First-principles data

We ran ωB97M-V//ωB97X-D3(BJ) on gaseous CF3CF2CF2CF (remark: not checked against measurements) and found that its adiabatic electron affinity EA_ad is 2.08 eV.
When gaseous Mo(cod) (name: (1,5-cyclooctadiene)molybdenum) is calculated with ωB97M-V//ωB97X-D3(BJ) (remark: not checked against measurements; a ground state's spin is unsure; spin-contaminated), the adiabatic electron affinity EA_ad is 0.50 eV and the negative-ion vertical detachment energy is 0.46 eV.